First-principles data

1. SnSTe (space group P3m1), at 6 gigapascals: DFT (LDA) density of states within about 0.4 eV of the Fermi level 0.413 states/eV per atom